compound; symmetry; functional; modulus of elasticity in shear [GPa]; modulus of elasticity [GPa]
Ni2HfSi; P63/mmc; DFT (r2SCAN); 104; 264
orthorhombic Cr2Rh3; Cmcm, orthorhombic; r²SCAN+rVV10; 109; 277